Relaxed structures from a DFT study of Ge on Mo's site at the ⟨100⟩ edge dislocation in Mo (Im-3m)

They can include metastable forms and reference structures, such as a clean host or a free molecule. Learned potentials proposed many of the starting structures, and made any amorphous part.

The defect in the dipole's cell (GeMo587), relaxed in PBEsol with the first 380 atoms held:
588
Lattice="33.1361 0 0 0.0801 30.9729 2.2131 0 0 8.8525" pbc="T T T"
Mo 2.434 0.115 2.214
Mo 15.677 0.063 2.215
Mo 5.752 0.269 2.214
Mo 12.323 0.321 2.215
Mo 9.05 0.395 2.215
Mo 17.471 2.063 2.214
Mo 3.99 2.324 2.214
Mo 14.122 2.3 2.215
Mo 7.349 2.524 2.214
Mo 10.694 2.629 2.215
Mo 15.973 4.303 2.215
Mo 5.458 4.538 2.214
Mo 12.685 4.525 2.216
Mo 8.857 4.796 2.215
Mo 11.289 6.626 2.218
Mo 14.548 6.554 2.215
Mo 6.757 6.777 2.215
Mo 13.34 8.846 2.216
Mo 7.712 9.121 2.216
Mo 10.466 9.086 2.216
Mo 14.979 11.032 2.215
Mo 12.019 11.245 2.215
Mo 6.087 11.284 2.215
Mo 9.059 11.44 2.216
Mo 16.539 13.212 2.215
Mo 13.554 13.409 2.215
Mo 4.524 13.46 2.214
Mo 7.526 13.598 2.215
Mo 10.556 13.59 2.215
Mo 18.055 15.391 2.215
Mo 2.993 15.645 2.214
Mo 15.066 15.583 2.214
Mo 6.005 15.781 2.215
Mo 9.036 15.83 2.215
Mo 12.066 15.757 2.214
Mo 19.566 17.566 2.213
Mo 1.456 17.835 2.215
Mo 16.581 17.763 2.214
Mo 13.58 17.935 2.214
Mo 4.477 17.969 2.215
Mo 10.555 18.044 2.214
Mo 7.514 18.054 2.215
Mo 24.062 19.534 2.213
Mo 21.101 19.73 2.213
Mo 27.034 19.691 2.214
Mo 18.141 19.942 2.214
Mo 30.007 19.87 2.215
Mo 33.016 20.023 2.215
Mo 15.141 20.119 2.214
Mo 2.918 20.157 2.215
Mo 12.102 20.246 2.214
Mo 5.977 20.26 2.215
Mo 9.043 20.297 2.214
Mo 22.655 21.888 2.212
Mo 25.409 21.853 2.213
Mo 28.334 22.049 2.214
Mo 19.781 22.128 2.212
Mo 31.36 22.201 2.214
Mo 1.3 22.333 2.214
Mo 16.776 22.287 2.213
Mo 4.4 22.446 2.214
Mo 13.705 22.431 2.213
Mo 7.506 22.517 2.214
Mo 10.61 22.515 2.213
Mo 26.363 24.197 2.214
Mo 21.832 24.349 2.211
Mo 18.573 24.421 2.213
Mo 29.548 24.352 2.214
Mo 32.73 24.48 2.214
Mo 2.761 24.602 2.214
Mo 15.397 24.58 2.213
Mo 5.925 24.702 2.214
Mo 9.081 24.747 2.214
Mo 12.236 24.702 2.214
Mo 24.264 26.178 2.214
Mo 20.435 26.449 2.213
Mo 27.663 26.436 2.214
Mo 30.955 26.588 2.214
Mo 1.064 26.721 2.214
Mo 17.148 26.671 2.214
Mo 4.29 26.847 2.214
Mo 13.915 26.841 2.214
Mo 7.504 26.938 2.214
Mo 10.705 26.945 2.214
Mo 22.427 28.345 2.214
Mo 25.771 28.451 2.214
Mo 29.13 28.65 2.214
Mo 18.998 28.674 2.214
Mo 32.45 28.802 2.214
Mo 2.599 28.945 2.214
Mo 15.65 28.911 2.214
Mo 5.874 29.08 2.214
Mo 12.366 29.101 2.214
Mo 9.124 29.161 2.214
Mo 20.797 30.653 2.214
Mo 17.444 30.911 2.214
Mo 4.091 0.192 4.427
Mo 13.983 0.196 4.428
Mo 7.407 0.346 4.428
Mo 10.68 0.395 4.428
Mo 15.801 2.174 4.428
Mo 5.661 2.414 4.427
Mo 12.339 2.514 4.428
Mo 9 2.595 4.428
Mo 14.342 4.405 4.428
Mo 7.144 4.661 4.428
Mo 10.455 4.899 4.429
Mo 16.128 6.475 4.428
Mo 12.932 6.615 4.43
Mo 5.148 6.69 4.428
Mo 8.415 6.878 4.427
Mo 14.824 8.769 4.429
Mo 11.86 8.926 4.429
Mo 6.259 9.002 4.428
Mo 9.098 9.301 4.43
Mo 16.474 10.94 4.428
Mo 13.495 11.123 4.428
Mo 4.602 11.191 4.428
Mo 7.555 11.398 4.428
Mo 10.557 11.389 4.429
Mo 15.046 13.31 4.428
Mo 6.022 13.54 4.428
Mo 12.062 13.508 4.428
Mo 9.043 13.622 4.428
Mo 16.56 15.487 4.427
Mo 4.498 15.715 4.428
Mo 13.567 15.676 4.427
Mo 7.518 15.821 4.428
Mo 10.553 15.811 4.428
Mo 21.059 17.467 4.427
Mo 18.075 17.664 4.427
Mo 33.089 17.759 4.428
Mo 2.965 17.906 4.428
Mo 15.084 17.856 4.427
Mo 5.994 18.022 4.428
Mo 12.071 18.002 4.427
Mo 9.035 18.062 4.428
Mo 22.563 19.585 4.426
Mo 25.565 19.577 4.427
Mo 28.519 19.783 4.427
Mo 19.626 19.851 4.427
Mo 31.508 19.949 4.428
Mo 16.647 20.034 4.427
Mo 1.396 20.094 4.428
Mo 4.446 20.214 4.428
Mo 13.624 20.189 4.427
Mo 7.51 20.289 4.427
Mo 10.575 20.283 4.427
Mo 24.022 21.673 4.425
Mo 21.261 22.048 4.425
Mo 26.861 21.973 4.427
Mo 29.839 22.131 4.427
Mo 18.297 22.206 4.426
Mo 32.895 22.269 4.428
Mo 2.85 22.392 4.428
Mo 15.249 22.365 4.427
Mo 5.954 22.488 4.427
Mo 9.06 22.527 4.427
Mo 12.161 22.481 4.427
Mo 24.705 24.096 4.428
Mo 27.972 24.284 4.427
Mo 20.189 24.36 4.425
Mo 31.15 24.417 4.427
Mo 1.182 24.542 4.427
Mo 16.993 24.499 4.427
Mo 13.82 24.648 4.426
Mo 4.346 24.657 4.427
Mo 7.506 24.734 4.427
Mo 10.661 24.736 4.427
Mo 22.665 26.076 4.426
Mo 25.977 26.314 4.427
Mo 29.329 26.518 4.427
Mo 18.779 26.569 4.427
Mo 32.583 26.655 4.427
Mo 2.68 26.786 4.427
Mo 15.537 26.76 4.427
Mo 5.898 26.898 4.427
Mo 12.31 26.905 4.427
Mo 9.107 26.956 4.427
Mo 24.12 28.38 4.427
Mo 20.781 28.46 4.426
Mo 27.459 28.56 4.428
Mo 30.798 28.727 4.428
Mo 17.319 28.801 4.427
Mo 0.96 28.874 4.427
Mo 4.24 29.016 4.427
Mo 14.005 29.014 4.428
Mo 7.503 29.132 4.427
Mo 10.745 29.151 4.428
Mo 19.138 30.778 4.427
Mo 2.434 0.115 6.641
Mo 15.677 0.063 6.641
Mo 5.753 0.269 6.64
Mo 12.323 0.321 6.641
Mo 9.05 0.395 6.641
Mo 17.471 2.063 6.641
Mo 3.99 2.324 6.64
Mo 14.122 2.3 6.641
Mo 7.349 2.524 6.641
Mo 10.694 2.629 6.641
Mo 15.973 4.303 6.641
Mo 5.458 4.538 6.64
Mo 12.685 4.525 6.642
Mo 8.857 4.797 6.641
Mo 11.289 6.626 6.643
Mo 14.548 6.554 6.642
Mo 6.757 6.777 6.641
Mo 13.34 8.846 6.643
Mo 7.712 9.121 6.642
Mo 10.466 9.086 6.643
Mo 14.979 11.032 6.641
Mo 12.019 11.245 6.641
Mo 6.087 11.284 6.641
Mo 9.059 11.44 6.642
Mo 16.539 13.212 6.641
Mo 13.554 13.409 6.641
Mo 4.524 13.46 6.64
Mo 7.526 13.598 6.641
Mo 10.556 13.59 6.641
Mo 18.055 15.391 6.641
Mo 2.993 15.645 6.641
Mo 15.066 15.583 6.64
Mo 6.005 15.781 6.641
Mo 9.036 15.83 6.641
Mo 12.066 15.757 6.641
Mo 19.566 17.566 6.64
Mo 1.456 17.835 6.641
Mo 16.581 17.763 6.64
Mo 13.58 17.935 6.64
Mo 4.477 17.969 6.641
Mo 10.555 18.044 6.64
Mo 7.514 18.054 6.641
Mo 24.062 19.534 6.639
Mo 21.101 19.73 6.64
Mo 27.034 19.691 6.64
Mo 18.141 19.942 6.64
Mo 30.007 19.87 6.641
Mo 33.016 20.023 6.641
Mo 15.141 20.119 6.64
Mo 2.918 20.157 6.641
Mo 12.102 20.246 6.64
Mo 5.977 20.26 6.641
Mo 9.043 20.297 6.64
Mo 22.655 21.888 6.638
Mo 25.409 21.853 6.639
Mo 28.334 22.049 6.641
Mo 19.781 22.128 6.638
Mo 31.36 22.201 6.641
Mo 1.3 22.333 6.641
Mo 16.776 22.287 6.639
Mo 4.4 22.446 6.641
Mo 13.705 22.431 6.64
Mo 7.506 22.517 6.64
Mo 10.61 22.515 6.64
Mo 26.363 24.197 6.64
Mo 21.832 24.348 6.638
Mo 18.573 24.421 6.639
Mo 29.548 24.352 6.64
Mo 32.73 24.48 6.64
Mo 2.761 24.602 6.641
Mo 15.397 24.58 6.64
Mo 5.925 24.702 6.64
Mo 9.081 24.747 6.64
Mo 12.236 24.702 6.64
Mo 24.264 26.178 6.64
Mo 20.435 26.449 6.639
Mo 27.662 26.436 6.641
Mo 30.955 26.588 6.64
Mo 1.064 26.721 6.64
Mo 17.148 26.671 6.64
Mo 4.29 26.847 6.64
Mo 13.915 26.841 6.64
Mo 7.504 26.938 6.64
Mo 10.705 26.945 6.64
Mo 22.427 28.345 6.64
Mo 25.771 28.451 6.64
Mo 29.13 28.65 6.641
Mo 18.998 28.674 6.64
Mo 32.45 28.802 6.641
Mo 2.599 28.945 6.64
Mo 15.65 28.911 6.64
Mo 5.874 29.08 6.64
Mo 12.366 29.101 6.641
Mo 9.124 29.161 6.64
Mo 20.797 30.653 6.64
Mo 17.444 30.911 6.64
Mo 4.091 0.192 8.854
Mo 13.983 0.196 8.854
Mo 7.407 0.346 8.854
Mo 10.68 0.395 8.855
Mo 15.801 2.174 8.855
Mo 5.661 2.414 8.854
Mo 12.339 2.514 8.855
Mo 9 2.595 8.855
Mo 14.341 4.405 8.855
Mo 7.144 4.661 8.855
Mo 10.456 4.897 8.856
Mo 16.128 6.475 8.855
Mo 12.932 6.615 8.857
Mo 5.148 6.69 8.855
Mo 8.415 6.878 8.854
Mo 14.824 8.769 8.856
Mo 11.86 8.926 8.856
Mo 6.259 9.002 8.855
Mo 9.098 9.301 8.856
Mo 16.474 10.94 8.855
Mo 13.495 11.123 8.855
Mo 4.602 11.192 8.854
Mo 7.555 11.398 8.854
Mo 10.557 11.389 8.855
Mo 15.046 13.31 8.855
Mo 6.022 13.54 8.855
Mo 12.062 13.508 8.855
Mo 9.043 13.622 8.855
Mo 16.56 15.487 8.854
Mo 4.498 15.715 8.855
Mo 13.567 15.676 8.854
Mo 7.518 15.821 8.855
Mo 10.553 15.811 8.854
Mo 21.059 17.467 8.853
Mo 18.075 17.664 8.854
Mo 33.089 17.759 8.855
Mo 2.965 17.906 8.854
Mo 15.084 17.856 8.854
Mo 5.994 18.022 8.855
Mo 12.071 18.002 8.854
Mo 9.035 18.062 8.854
Mo 22.563 19.585 8.853
Mo 25.565 19.577 8.854
Mo 28.519 19.783 8.854
Mo 19.626 19.851 8.853
Mo 31.508 19.949 8.854
Mo 16.647 20.034 8.854
Mo 1.396 20.094 8.855
Mo 4.446 20.214 8.854
Mo 13.624 20.189 8.854
Mo 7.51 20.289 8.854
Mo 10.575 20.283 8.854
Mo 24.022 21.673 8.852
Mo 21.261 22.048 8.852
Mo 26.862 21.973 8.853
Mo 29.839 22.131 8.854
Mo 18.297 22.206 8.853
Mo 32.895 22.269 8.854
Mo 2.85 22.392 8.854
Mo 15.249 22.365 8.853
Mo 5.954 22.488 8.854
Mo 9.06 22.527 8.854
Mo 12.161 22.481 8.854
Mo 24.705 24.096 8.854
Mo 27.972 24.284 8.854
Mo 20.189 24.36 8.852
Mo 31.15 24.417 8.854
Mo 1.182 24.542 8.854
Mo 16.992 24.499 8.854
Mo 13.82 24.648 8.853
Mo 4.346 24.657 8.854
Mo 7.506 24.734 8.854
Mo 10.661 24.736 8.853
Mo 22.666 26.076 8.853
Mo 25.977 26.314 8.854
Mo 29.329 26.518 8.854
Mo 18.779 26.569 8.853
Mo 32.583 26.655 8.854
Mo 2.68 26.786 8.854
Mo 15.537 26.76 8.854
Mo 5.898 26.898 8.854
Mo 12.31 26.905 8.854
Mo 9.107 26.956 8.854
Mo 24.121 28.38 8.854
Mo 20.781 28.46 8.853
Mo 27.459 28.56 8.855
Mo 30.798 28.727 8.854
Mo 17.319 28.801 8.854
Mo 0.96 28.874 8.854
Mo 4.24 29.016 8.854
Mo 14.005 29.014 8.854
Mo 7.503 29.132 8.854
Mo 10.745 29.151 8.854
Mo 19.138 30.778 8.854
Mo 23.999 1.818 2.217
Mo 20.755 1.873 2.214
Mo 27.246 1.897 2.213
Mo 30.52 2.032 2.217
Mo 0.67 2.172 2.214
Mo 22.418 4.03 2.216
Mo 25.617 4.034 2.213
Mo 19.206 4.134 2.216
Mo 28.83 4.127 2.214
Mo 32.054 4.254 2.216
Mo 2.165 4.387 2.215
Mo 24.039 6.228 2.21
Mo 20.887 6.273 2.216
Mo 27.195 6.29 2.233
Mo 17.725 6.394 2.215
Mo 30.36 6.373 2.21
Mo 0.388 6.495 2.217
Mo 3.571 6.623 2.215
Mo 19.415 8.543 2.217
Mo 22.509 8.46 2.22
Mo 25.603 8.459 2.193
Mo 28.732 8.53 2.195
Mo 31.821 8.642 2.221
Mo 16.344 8.687 2.215
Mo 1.76 8.773 2.217
Mo 4.788 8.926 2.214
Mo 21.02 10.727 2.217
Mo 24.078 10.677 2.21
Mo 27.144 10.704 2.228
Mo 30.203 10.817 2.21
Mo 0.103 10.95 2.217
Mo 17.981 10.855 2.215
Mo 3.113 11.104 2.214
Mo 22.567 12.929 2.215
Mo 25.607 12.922 2.212
Mo 19.541 13.039 2.215
Mo 28.644 13.008 2.212
Mo 31.663 13.138 2.216
Mo 1.531 13.295 2.215
Mo 24.085 15.14 2.217
Mo 21.055 15.217 2.214
Mo 27.115 15.192 2.213
Mo 30.127 15.325 2.218
Mo 33.128 15.487 2.215
Mo 22.564 17.386 2.213
Mo 25.594 17.375 2.214
Mo 28.596 17.514 2.215
Mo 31.589 17.681 2.214
Mo 24.072 30.582 2.214
Mo 27.368 30.706 2.215
Mo 30.686 30.861 2.215
Mo 0.776 0.039 4.428
Mo 22.372 1.82 4.427
Mo 25.617 1.844 4.428
Mo 19.112 1.96 4.427
Mo 28.881 1.96 4.428
Mo 32.165 2.096 4.428
Mo 2.325 2.246 4.427
Mo 24.017 4.021 4.428
Mo 20.817 4.069 4.428
Mo 27.222 4.071 4.428
Mo 17.585 4.215 4.428
Mo 30.437 4.189 4.429
Mo 0.531 4.319 4.428
Mo 3.789 4.457 4.427
Mo 22.458 6.237 4.428
Mo 25.601 6.218 4.428
Mo 19.303 6.326 4.428
Mo 28.79 6.296 4.429
Mo 31.939 6.431 4.429
Mo 1.968 6.557 4.428
Mo 24.094 8.449 4.428
Mo 20.981 8.493 4.428
Ge 27.168 8.476 4.429
Mo 17.878 8.609 4.429
Mo 30.236 8.583 4.428
Mo 0.205 8.706 4.428
Mo 3.276 8.844 4.428
Mo 22.547 10.694 4.428
Mo 25.603 10.706 4.428
Mo 19.498 10.784 4.428
Mo 28.683 10.783 4.429
Mo 31.725 10.884 4.429
Mo 1.612 11.024 4.428
Mo 24.087 12.91 4.427
Mo 21.053 12.97 4.428
Mo 27.127 12.958 4.428
Mo 18.038 13.117 4.428
Mo 30.153 13.065 4.428
Mo 33.164 13.213 4.428
Mo 3.026 13.377 4.427
Mo 22.565 15.168 4.427
Mo 25.602 15.151 4.428
Mo 19.551 15.3 4.428
Mo 28.622 15.258 4.428
Mo 31.63 15.411 4.428
Mo 1.494 15.568 4.428
Mo 24.078 17.352 4.427
Mo 27.098 17.432 4.427
Mo 30.092 17.595 4.429
Mo 22.44 30.577 4.426
Mo 25.713 30.628 4.427
Mo 29.03 30.782 4.427
Mo 32.344 30.934 4.426
Mo 23.998 1.818 6.639
Mo 20.755 1.873 6.641
Mo 27.247 1.897 6.644
Mo 30.519 2.033 6.64
Mo 0.67 2.172 6.641
Mo 22.418 4.03 6.64
Mo 25.617 4.034 6.643
Mo 19.206 4.133 6.64
Mo 28.829 4.127 6.643
Mo 32.054 4.254 6.641
Mo 2.165 4.387 6.64
Mo 24.038 6.228 6.647
Mo 20.886 6.273 6.639
Mo 27.195 6.291 6.624
Mo 17.725 6.394 6.642
Mo 30.36 6.373 6.647
Mo 0.388 6.495 6.64
Mo 3.571 6.623 6.641
Mo 19.415 8.543 6.639
Mo 22.509 8.459 6.637
Mo 31.821 8.642 6.637
Mo 16.344 8.687 6.642
Mo 1.761 8.773 6.639
Mo 4.788 8.925 6.641
Mo 21.02 10.727 6.639
Mo 24.077 10.677 6.646
Mo 27.144 10.703 6.629
Mo 30.203 10.817 6.647
Mo 17.981 10.855 6.642
Mo 0.103 10.95 6.639
Mo 3.112 11.104 6.641
Mo 22.568 12.929 6.64
Mo 25.607 12.922 6.643
Mo 19.541 13.039 6.64
Mo 28.643 13.008 6.644
Mo 31.663 13.138 6.641
Mo 1.531 13.295 6.64
Mo 24.084 15.14 6.638
Mo 21.055 15.217 6.641
Mo 27.115 15.192 6.642
Mo 30.126 15.325 6.639
Mo 33.128 15.487 6.641
Mo 22.564 17.386 6.641
Mo 25.594 17.375 6.641
Mo 28.596 17.514 6.641
Mo 31.589 17.681 6.642
Mo 24.07 30.58 6.641
Mo 27.368 30.707 6.641
Mo 30.687 30.859 6.641
Mo 25.603 8.459 6.663
Mo 28.732 8.53 6.665
Mo 0.778 0.038 8.854
Mo 22.376 1.823 8.853
Mo 25.619 1.844 8.854
Mo 19.116 1.961 8.854
Mo 28.879 1.961 8.855
Mo 32.16 2.1 8.854
Mo 2.322 2.247 8.854
Mo 24.016 4.019 8.855
Mo 20.813 4.07 8.854
Mo 27.222 4.099 8.854
Mo 17.584 4.215 8.854
Mo 30.438 4.189 8.855
Mo 0.535 4.321 8.855
Mo 3.791 4.457 8.854
Mo 22.464 6.241 8.855
Mo 25.616 6.239 8.855
Mo 19.301 6.326 8.855
Mo 28.773 6.315 8.855
Mo 31.934 6.435 8.856
Mo 1.97 6.558 8.854
Mo 24.063 8.447 8.855
Mo 20.968 8.493 8.854
Mo 27.167 8.488 8.855
Mo 17.874 8.609 8.855
Mo 30.268 8.582 8.856
Mo 0.218 8.705 8.855
Mo 3.279 8.844 8.854
Mo 22.549 10.687 8.854
Mo 25.611 10.688 8.854
Mo 19.497 10.785 8.854
Mo 28.675 10.764 8.855
Mo 31.722 10.876 8.855
Mo 1.612 11.025 8.855
Mo 24.086 12.911 8.854
Mo 27.127 12.933 8.854
Mo 21.051 12.97 8.854
Mo 18.036 13.118 8.854
Mo 30.155 13.066 8.855
Mo 33.166 13.214 8.854
Mo 3.027 13.378 8.853
Mo 22.568 15.164 8.854
Mo 25.604 15.151 8.854
Mo 19.554 15.299 8.854
Mo 28.621 15.258 8.854
Mo 31.627 15.408 8.855
Mo 1.492 15.567 8.854
Mo 24.078 17.351 8.854
Mo 27.099 17.434 8.854
Mo 30.092 17.594 8.855
Mo 22.44 30.577 8.854
Mo 25.714 30.628 8.854
Mo 29.029 30.782 8.855
Mo 32.344 30.934 8.856

The defect in the perfect supercell (GeMo251), relaxed in PBEsol with the first 46 atoms held:
252
Lattice="21.9088 0 0 10.9544 19.9182 0 0 0 8.8525" pbc="T T T"
Mo 10.954 2.213 0
Mo 10.954 6.639 0
Mo 9.39 8.853 0
Mo 12.519 8.853 0
Mo 17.214 11.066 0
Mo 20.344 11.066 0
Mo 23.474 11.066 0
Mo 26.604 11.066 0
Mo 21.909 13.279 0
Mo 21.909 17.705 0
Mo 10.954 0 2.213
Mo 10.954 4.426 2.213
Mo 9.39 6.639 2.213
Mo 12.519 6.639 2.213
Mo 7.825 8.853 2.213
Mo 10.954 8.853 2.213
Mo 14.084 8.853 2.213
Mo 18.779 11.066 2.213
Mo 21.909 11.066 2.213
Mo 25.039 11.066 2.213
Mo 20.344 13.279 2.213
Mo 23.474 13.279 2.213
Mo 21.909 15.492 2.213
Mo 10.954 2.213 4.426
Mo 10.954 6.639 4.426
Mo 9.39 8.853 4.426
Mo 12.519 8.853 4.426
Mo 17.214 11.066 4.426
Mo 20.344 11.066 4.426
Mo 23.474 11.066 4.426
Mo 26.604 11.066 4.426
Mo 21.909 13.279 4.426
Mo 21.909 17.705 4.426
Mo 10.954 0 6.639
Mo 10.954 4.426 6.639
Mo 9.39 6.639 6.639
Mo 12.519 6.639 6.639
Mo 7.825 8.853 6.639
Mo 10.954 8.853 6.639
Mo 14.084 8.853 6.639
Mo 18.779 11.066 6.639
Mo 21.909 11.066 6.639
Mo 25.039 11.066 6.639
Mo 20.344 13.279 6.639
Mo 23.474 13.279 6.639
Mo 21.909 15.492 6.639
Ge 0 0 -0.001
Mo 6.243 0 0
Mo 9.386 0 0
Mo 12.522 0 -0.001
Mo 15.665 0 -0.001
Mo 18.802 0.001 0.001
Mo 1.576 2.231 -0.001
Mo 14.085 2.212 0.001
Mo 17.211 2.215 0
Mo 20.327 2.236 0
Mo 3.128 4.422 0
Mo 6.255 4.425 -0.001
Mo 9.389 4.425 -0.001
Mo 12.519 4.425 0
Mo 15.653 4.426 0
Mo 4.697 6.643 -0.001
Mo 7.827 6.641 -0.001
Mo 14.082 6.641 0
Mo 17.211 6.644 0
Mo 23.474 6.637 0
Mo 6.259 8.849 0
Mo 21.909 8.849 -0.001
Mo 15.65 8.85 0
Mo 18.779 8.852 -0.001
Mo 25.038 8.851 -0.001
Mo 7.825 11.067 0
Mo 10.954 11.07 0
Mo 14.084 11.066 0
Mo 9.39 13.282 0
Mo 12.52 13.282 0.001
Mo 15.652 13.274 0
Mo 18.781 13.277 0
Mo 25.036 13.277 0
Mo 28.166 13.274 0.001
Mo 10.954 15.488 0.001
Mo 14.083 15.495 0
Mo 17.21 15.492 0
Mo 20.344 15.492 -0.001
Mo 23.475 15.493 0
Mo 26.608 15.493 0
Mo 29.735 15.496 -0.001
Mo 12.536 17.682 0
Mo 15.652 17.703 -0.001
Mo 25.04 17.705 0.001
Mo 28.167 17.703 0
Mo 31.287 17.687 0
Mo 1.575 0 2.231
Mo 4.697 0.001 2.208
Mo 7.826 0 2.209
Mo 14.083 0 2.213
Mo 17.21 0 2.21
Mo 20.329 0 2.231
Mo 3.131 2.212 2.218
Mo 6.258 2.213 2.211
Mo 9.388 2.213 2.213
Mo 12.519 2.212 2.213
Mo 15.649 2.212 2.212
Mo 18.776 2.212 2.218
Mo 21.908 2.195 2.193
Mo 4.694 4.426 2.212
Mo 7.824 4.426 2.211
Mo 14.084 4.426 2.213
Mo 17.216 4.426 2.212
Mo 20.345 4.427 2.215
Mo 23.474 4.427 2.215
Mo 6.26 6.638 2.213
Mo 15.649 6.639 2.214
Mo 18.78 6.634 2.21
Mo 21.908 6.636 2.214
Mo 25.037 6.634 2.21
Mo 17.214 8.855 2.213
Mo 20.344 8.852 2.213
Mo 23.474 8.852 2.213
Mo 26.604 8.855 2.213
Mo 6.259 11.062 2.214
Mo 9.389 11.066 2.213
Mo 12.519 11.067 2.214
Mo 15.65 11.062 2.215
Mo 7.825 13.284 2.21
Mo 10.955 13.283 2.216
Mo 14.084 13.283 2.21
Mo 17.213 13.279 2.213
Mo 26.604 13.279 2.213
Mo 9.389 15.491 2.215
Mo 12.517 15.491 2.217
Mo 15.647 15.492 2.212
Mo 18.779 15.492 2.212
Mo 25.039 15.492 2.213
Mo 28.169 15.492 2.212
Mo 10.956 17.722 2.195
Mo 14.086 17.706 2.218
Mo 17.213 17.705 2.211
Mo 20.344 17.705 2.213
Mo 23.474 17.705 2.214
Mo 26.605 17.706 2.211
Mo 29.733 17.705 2.218
Mo 0 0 4.426
Mo 3.128 0.001 4.425
Mo 6.253 0 4.425
Mo 9.389 0 4.424
Mo 12.519 0 4.428
Mo 15.656 0 4.427
Mo 18.781 -0.001 4.426
Mo 1.565 2.215 4.427
Mo 4.692 2.21 4.426
Mo 7.825 2.212 4.425
Mo 14.083 2.212 4.427
Mo 17.217 2.21 4.426
Mo 20.345 2.214 4.424
Mo 3.128 4.424 4.426
Mo 6.258 4.425 4.426
Mo 9.389 4.426 4.426
Mo 12.518 4.426 4.426
Mo 15.649 4.425 4.426
Mo 18.781 4.424 4.426
Mo 21.909 4.404 4.425
Mo 4.695 6.641 4.426
Mo 7.825 6.639 4.426
Mo 14.084 6.639 4.426
Mo 17.215 6.639 4.426
Mo 20.346 6.637 4.425
Mo 23.473 6.638 4.426
Mo 15.649 8.85 4.426
Mo 6.26 8.851 4.426
Mo 18.779 8.851 4.425
Mo 21.908 8.852 4.426
Mo 25.038 8.85 4.426
Mo 7.825 11.068 4.426
Mo 10.955 11.067 4.426
Mo 14.084 11.067 4.427
Mo 9.39 13.28 4.426
Mo 12.518 13.281 4.427
Mo 15.648 13.278 4.426
Mo 18.779 13.279 4.426
Mo 25.039 13.279 4.426
Mo 28.168 13.277 4.426
Mo 10.954 15.514 4.427
Mo 14.082 15.494 4.426
Mo 17.213 15.493 4.426
Mo 20.345 15.492 4.426
Mo 23.474 15.492 4.426
Mo 26.606 15.493 4.426
Mo 29.735 15.494 4.426
Mo 12.518 17.704 4.427
Mo 15.646 17.708 4.426
Mo 18.78 17.706 4.425
Mo 25.038 17.705 4.427
Mo 28.171 17.708 4.426
Mo 31.299 17.703 4.425
Mo 1.58 0 6.62
Mo 4.699 0 6.642
Mo 7.825 0 6.639
Mo 14.083 -0.001 6.643
Mo 17.211 -0.001 6.644
Mo 20.334 0 6.62
Mo 3.131 2.213 6.633
Mo 6.259 2.212 6.641
Mo 9.389 2.213 6.638
Mo 12.52 2.213 6.639
Mo 15.65 2.212 6.641
Mo 18.778 2.212 6.634
Mo 4.694 4.426 6.64
Mo 7.825 4.426 6.64
Mo 14.084 4.425 6.64
Mo 17.216 4.426 6.64
Mo 20.346 4.427 6.635
Mo 23.475 4.427 6.637
Mo 6.26 6.639 6.639
Mo 15.65 6.639 6.639
Mo 18.779 6.634 6.642
Mo 21.908 6.635 6.636
Mo 25.038 6.634 6.642
Mo 17.214 8.855 6.638
Mo 20.344 8.852 6.638
Mo 23.474 8.852 6.639
Mo 26.605 8.856 6.638
Mo 6.259 11.062 6.639
Mo 9.389 11.066 6.64
Mo 12.519 11.067 6.64
Mo 15.649 11.062 6.639
Mo 7.826 13.284 6.642
Mo 10.955 13.282 6.638
Mo 14.083 13.284 6.642
Mo 17.214 13.278 6.638
Mo 26.604 13.279 6.639
Mo 9.389 15.491 6.637
Mo 12.518 15.491 6.637
Mo 15.648 15.492 6.64
Mo 18.779 15.492 6.639
Mo 25.039 15.492 6.641
Mo 28.17 15.492 6.64
Mo 14.087 17.706 6.634
Mo 17.214 17.705 6.64
Mo 20.344 17.705 6.639
Mo 23.475 17.705 6.639
Mo 26.606 17.705 6.641
Mo 29.733 17.706 6.634
Mo 21.908 2.196 6.656
Mo 10.955 17.724 6.659
Mo 3.106 -0.001 8.851
Mo 4.696 2.215 8.851
Mo 7.824 2.213 8.851
Mo 18.78 4.423 8.852
Mo 21.909 4.43 8.851
Mo 20.343 6.637 8.851
Mo 18.778 17.705 8.852
